Task: estimate the r2SCAN+rVV10 with HSE06 band edges result for an Y₄C₅(010) contact on BeSe(111)A, lattice match 2 (remark: this method failed a lab check: a barrier's change between two metals on one substrate).
Answer: n-SBH 1.07 eV and p-SBH 2.27 eV

Task: estimate the r2SCAN with HSE06 band edges result for the Lu/In₂AsP(001) metal-semiconductor junction (remark: this method failed a lab check: a barrier's change between two contacts on one III–V crystal; this method failed a lab check: a barrier's change between two nitrides or other such compounds on Si or Ge).
Answer: n-SBH -0.272 eV and p-SBH 1.02 eV

Q: What does r2SCAN+rVV10 with HSE06 band edges give for a Pt(100) contact on AgAuF₄(100) (remark: this method failed a lab check: a barrier's change between two metals on one substrate)?
A: The n-SBH is 1.15 eV and the p-SBH is 1.15 eV.

Q: What does r2SCAN with HSE06 band edges give for the Er₃Si₅/ZnS(110) metal-semiconductor junction (remark: this method failed a lab check: a barrier's change between two contacts on one III–V crystal; this method failed a lab check: a barrier's change between two nitrides or other such compounds on Si or Ge; 4f levels left out)?
A: The n-SBH is 1.15 eV and the p-SBH is 2.21 eV.

Q: What does r2SCAN with HSE06 band edges give for C49-TiSi2 on InGaAs2(110) (remark: this method failed a lab check: a barrier's change between two contacts on one III–V crystal; this method failed a lab check: a barrier's change between two nitrides or other such compounds on Si or Ge)?
A: The n-SBH is 0.160 eV and the p-SBH is 0.359 eV.

Task: estimate the r2SCAN+rVV10 with HSE06 band edges result for a Ru(0001) contact on YAlO₃(001), lattice match 2 (remark: this method failed a lab check: a barrier's change between two metals on one substrate).
Answer: n-SBH 3.45 eV and p-SBH 3.90 eV

Q: What does r2SCAN+rVV10 with HSE06 band edges give for the Pt(001)/MgO(001) (rock salt structure) interface?
A: The n-SBH is 4.20 eV.

Task: estimate the r2SCAN+rVV10 with HSE06 band edges result for Fm-3m Rh(110) on R-3 ZnSnF6(01-12) (remark: this method failed a lab check: a barrier's change between two metals on one substrate).
Answer: n-SBH 0.154 eV and p-SBH 6.17 eV

Q: What does r2SCAN+rVV10 with HSE06 band edges give for a Pt(100) contact on LiH(100), lattice match 2 (remark: this method failed a lab check: a barrier's change between two metals on one substrate)?
A: The n-SBH is 1.87 eV and the p-SBH is 2.09 eV.

Q: What does r2SCAN+rVV10 with HSE06 band edges give for a PtTe(0001) contact on CdBr₂(0001) (remark: this method failed a lab check: a barrier's change between two metals on one substrate)?
A: The n-SBH is 0.755 eV and the p-SBH is 3.13 eV.

Task: estimate the r2SCAN with HSE06 band edges result for the HfN/Si(110) metal-semiconductor junction (remark: this method failed a lab check: a barrier's change between two nitrides or other such compounds on Si or Ge).
Answer: n-SBH 0.355 eV and p-SBH 0.764 eV

Q: What does r2SCAN+rVV10 with HSE06 band edges give for an Al(100) contact on CaI₂(0001), lattice match 2 (remark: this method failed a lab check: a barrier's change between two metals on one substrate)?
A: The n-SBH is 1.61 eV and the p-SBH is 2.67 eV.

Task: estimate the r2SCAN+rVV10 with HSE06 band edges result for the Mo(110)/Nb₂O₅(100) (B-type pentoxide structure) interface.
Answer: n-SBH 0.463 eV

Task: estimate the r2SCAN+rVV10 with HSE06 band edges result for a HoTe(100) contact on BaZrO₃(100) (remark: this method failed a lab check: a barrier's change between two metals on one substrate; 4f levels left out).
Answer: n-SBH 0.0608 eV and p-SBH 4.62 eV

Task: estimate the r2SCAN+rVV10 with HSE06 band edges result for the Ti(112̄0)/1L-HfSe₂ contact (remark: the sheet didn't stay whole; this method failed a lab check: a barrier's change between two contacts, against spectra).
Answer: n-SBH 0.391 eV and p-SBH 0.745 eV

Q: What does r2SCAN+rVV10 with HSE06 band edges give for an In(001) contact on SnO₂(110) (remark: this method failed a lab check: a barrier's change between two metals on one substrate)?
A: The n-SBH is -0.372 eV and the p-SBH is 3.23 eV.